crystal & symmetry & functional & result \\
\hline
Y$_4$Ga$_6$Al$_7$ & Im$\bar{3}$m, No. 229 & r²SCAN & ε$_2$^inter(0.5 eV) 127; ε$_2$^inter(0.75 eV) 48; ε$_2$^inter(1 eV) 46; ε$_2$^inter(1.25 eV) 46; ε$_2$^inter(1.5 eV) 45; ε$_2$^inter(2 eV) 32 \\
Ca$_5$Pt$_2$Sn$_5$ & C2/m, No. 12 & r²SCAN & ε$_2$^inter(0.5 eV) 59; ε$_2$^inter(0.75 eV) 36; ε$_2$^inter(1 eV) 25; ε$_2$^inter(1.25 eV) 15; ε$_2$^inter(1.5 eV) 13; ε$_2$^inter(2 eV) 10 \\
La3Pt4Al2 & C2/m & r²SCAN & ε$_2$^inter(0.5 eV) 72; ε$_2$^inter(0.75 eV) 53; ε$_2$^inter(1 eV) 37; ε$_2$^inter(1.25 eV) 24; ε$_2$^inter(1.5 eV) 21; ε$_2$^inter(2 eV) 14 \\
TaNbPdPt & P4mm, No. 99 & r²SCAN & ε$_2$^inter(0.5 eV) 28; ε$_2$^inter(0.75 eV) 31; ε$_2$^inter(1 eV) 41; ε$_2$^inter(1.25 eV) 35; ε$_2$^inter(1.5 eV) 29; ε$_2$^inter(2 eV) 23 \\
MgZn$_3$Ga & P2$_1$/m, No. 11 & r²SCAN & ε$_2$^inter(0.5 eV) 91; ε$_2$^inter(0.75 eV) 84; ε$_2$^inter(1 eV) 73; ε$_2$^inter(1.25 eV) 56; ε$_2$^inter(1.5 eV) 46; ε$_2$^inter(2 eV) 36 \\
LaNiPdAl & P-3m1 & r²SCAN & ε$_2$^inter(3 eV) 12; ε$_2$^inter(5 eV) 5.9 \\
Mg$_3$Co$_4$Si$_4$ & I$\bar{4}$3m, No. 217 & r²SCAN & ε$_2$^inter(0.5 eV) 33; ε$_2$^inter(0.75 eV) 22; ε$_2$^inter(1 eV) 37; ε$_2$^inter(1.25 eV) 18; ε$_2$^inter(1.5 eV) 12; ε$_2$^inter(2 eV) 11 \\
Na4Pt3 & P6/mmm & r²SCAN & ε$_2$^inter(0.5 eV) 21; ε$_2$^inter(0.75 eV) 20; ε$_2$^inter(1 eV) 23; ε$_2$^inter(1.25 eV) 21; ε$_2$^inter(1.5 eV) 13; ε$_2$^inter(2 eV) 6.7 \\
AgTeBr$_4$ & Cccm, No. 66 & r2SCAN+rVV10 & ε$_2$^inter(0.5 eV) 12; ε$_2$^inter(0.75 eV) 5.2; ε$_2$^inter(1 eV) 5.5; ε$_2$^inter(1.25 eV) 5.3; ε$_2$^inter(1.5 eV) 2.9; ε$_2$^inter(2 eV) 1.8 \\
Li$_2$AuBi & F$\bar{4}$3m, No. 216 & r²SCAN & ε$_2$^inter(0.5 eV) 24; ε$_2$^inter(0.75 eV) 19; ε$_2$^inter(1 eV) 16; ε$_2$^inter(1.25 eV) 15; ε$_2$^inter(1.5 eV) 13; ε$_2$^inter(2 eV) 12 \\
Pd2PtSe4 & Imma & r²SCAN & ε$_2$^inter(3 eV) 11; ε$_2$^inter(5 eV) 4.7 \\
CaMg$_2$Cu$_9$ & R$\bar{3}$m, No. 166 & r²SCAN & ε$_2$^inter(3 eV) 7.2; ε$_2$^inter(5 eV) 4.5 \\
U4Re7Si6 & Im-3m & r²SCAN & ε$_2$^inter(3 eV) 19; ε$_2$^inter(5 eV) 12 \\
NbPdS$_2$ & P6$_3$/mmc, No. 194 & r²SCAN & ε$_2$^inter(0.5 eV) 30; ε$_2$^inter(0.75 eV) 17; ε$_2$^inter(1 eV) 8.6; ε$_2$^inter(1.25 eV) 9.1; ε$_2$^inter(1.5 eV) 13; ε$_2$^inter(2 eV) 8.6 \\
CuTaS2 & P63/mmc & r²SCAN & ε$_2$^inter(0.5 eV) 0.00; ε$_2$^inter(0.75 eV) 0.16; ε$_2$^inter(1 eV) 5.4; ε$_2$^inter(1.25 eV) 9.5; ε$_2$^inter(1.5 eV) 9.7; ε$_2$^inter(2 eV) 13 \\
ScCu$_6$Zn$_6$ & Immm, No. 71 & r²SCAN & ε$_2$^inter(0.5 eV) 167; ε$_2$^inter(0.75 eV) 85; ε$_2$^inter(1 eV) 51; ε$_2$^inter(1.25 eV) 27; ε$_2$^inter(1.5 eV) 19; ε$_2$^inter(2 eV) 12 \\
Ca$_3$Au$_4$Si$_2$ & C2/m, No. 12 & r²SCAN & ε$_2$^inter(3 eV) 4.8; ε$_2$^inter(5 eV) 6.2 \\
MgNi2P & Cmcm & r²SCAN & ε$_2$^inter(0.5 eV) 33; ε$_2$^inter(0.75 eV) 28; ε$_2$^inter(1 eV) 20; ε$_2$^inter(1.25 eV) 17; ε$_2$^inter(1.5 eV) 18; ε$_2$^inter(2 eV) 17 \\
CrTiN & P4/nmm, No. 129 & r²SCAN & ε$_2$^inter(0.5 eV) 28; ε$_2$^inter(0.75 eV) 41; ε$_2$^inter(1 eV) 32; ε$_2$^inter(1.25 eV) 24; ε$_2$^inter(1.5 eV) 16; ε$_2$^inter(2 eV) 23 \\
Ba$_3$Pd$_4$Zn$_2$ & C2/m, No. 12 & r²SCAN & ε$_2$^inter(0.5 eV) 37; ε$_2$^inter(0.75 eV) 31; ε$_2$^inter(1 eV) 23; ε$_2$^inter(1.25 eV) 18; ε$_2$^inter(1.5 eV) 15; ε$_2$^inter(2 eV) 12 \\
Fe$_5$Co & P4/mmm, No. 123 & r²SCAN & ε$_2$^inter(0.5 eV) 21; ε$_2$^inter(0.75 eV) 18; ε$_2$^inter(1 eV) 19; ε$_2$^inter(1.25 eV) 20; ε$_2$^inter(1.5 eV) 21; ε$_2$^inter(2 eV) 19 \\
Ca$_2$Cu$_3$Al$_5$ & Ibam, No. 72 & r²SCAN & ε$_2$^inter(0.5 eV) 94; ε$_2$^inter(0.75 eV) 42; ε$_2$^inter(1 eV) 23; ε$_2$^inter(1.25 eV) 17; ε$_2$^inter(1.5 eV) 16; ε$_2$^inter(2 eV) 11 \\
W$_5$Mo & Cmmm, No. 65 & r²SCAN & ε$_2$^inter(3 eV) 21; ε$_2$^inter(5 eV) 22 \\
Li$_8$La$_7$Ge$_{10}$ & Cmmm, No. 65 & r²SCAN & ε$_2$^inter(3 eV) 16; ε$_2$^inter(5 eV) 9.1 \\
YPt$_7$Sb$_2$P$_2$ & I4/mmm, No. 139 & r²SCAN & ε$_2$^inter(3 eV) 14; ε$_2$^inter(5 eV) 7.2 \\
Y$_2$Ir$_2$Ga$_3$ & C2/m, No. 12 & r²SCAN & ε$_2$^inter(3 eV) 14; ε$_2$^inter(5 eV) 8.5 \\
Sc$_5$SbTe$_5$ & C2/m, No. 12 & r2SCAN+rVV10 & ε$_2$^inter(0.5 eV) 15; ε$_2$^inter(0.75 eV) 7.0; ε$_2$^inter(1 eV) 3.5; ε$_2$^inter(1.25 eV) 4.1; ε$_2$^inter(1.5 eV) 4.8; ε$_2$^inter(2 eV) 7.1 \\
NiRh$_4$Ir$_5$ & P4/mmm, No. 123 & r²SCAN & ε$_2$^inter(3 eV) 15; ε$_2$^inter(5 eV) 4.3 \\
ScZr$_2$Zn & P4mm, No. 99 & r²SCAN & ε$_2$^inter(0.5 eV) 79; ε$_2$^inter(0.75 eV) 48; ε$_2$^inter(1 eV) 40; ε$_2$^inter(1.25 eV) 27; ε$_2$^inter(1.5 eV) 24; ε$_2$^inter(2 eV) 19 \\
Sr$_2$Au$_4$Ga$_3$Ge & P$\bar{4}$m2, No. 115 & r²SCAN & ε$_2$^inter(3 eV) 5.8; ε$_2$^inter(5 eV) 6.5 \\
Pd$_4$InGa$_3$ & R3, No. 146 & r²SCAN & ε$_2$^inter(3 eV) 14; ε$_2$^inter(5 eV) 6.5 \\
CaRhZnSi$_2$ & I$\bar{4}$m2, No. 119 & r²SCAN & ε$_2$^inter(0.5 eV) 54; ε$_2$^inter(0.75 eV) 42; ε$_2$^inter(1 eV) 33; ε$_2$^inter(1.25 eV) 18; ε$_2$^inter(1.5 eV) 13; ε$_2$^inter(2 eV) 7.6 \\